First-principles data

compound	system	method	remark	shift of the vacuum level by the adsorbate (relative to the adsorbate-free surface) [eV]
α-cristobalite SiO2(101) with 4.9 single silanols per nm²	adsorbed product of the step O-SiH(NMe2)2* → O-SiH2(NMe2)* + MeN=CH2 (earlier: SiH(NMe2)3 binds at O-H and loses NMe2 as HNMe2), coverage 0.61 per nm²	r2SCAN on r2SCAN+rVV10 geometries	the product may have lower forms	-0.49